Computed values

thortveitite-type Ca2As2O7; r2SCAN; net magnetic moment 0.0 μB per atom
P63/mmc VP(10-10) on F-43m CdTe(110); r2SCAN+rVV10 (remark: this method failed a lab check: work of separation); work of separation 0.693 J/m²
Fd-3m Ge(110) on Pa-3 MgTe2(110); r2SCAN+rVV10 with HSE06 band edges; valence offset (film less substrate) 1.35 eV; conduction offset (film less substrate) 0.277 eV
Ibam SiSe2(010) on I-42d AgGaSe2(101); r2SCAN+rVV10 with HSE06 band edges; valence offset (film less substrate) -1.05 eV; conduction offset (film less substrate) 0.217 eV
ZnO2H2(001) grown on rhombohedral Al2O3(01-12); r2SCAN+rVV10; work of separation 2.10 J/m²; shortest distance across 1.86 Å; interface dipole -0.165 eV
LaCuOS(001) grown on Ge(100); r2SCAN+rVV10; shortest distance across 2.43 Å; interface dipole -0.316 eV
ScRh3(111) grown on TiIr3(111); r2SCAN+rVV10; work of separation 5.33 J/m²; shortest distance across 2.70 Å; contact potential -0.764 eV
CuAl(10-1) grown on NaYS2(0001), coincidence cell 2; r2SCAN+rVV10; shortest distance across 2.36 Å; interface dipole 3.09 eV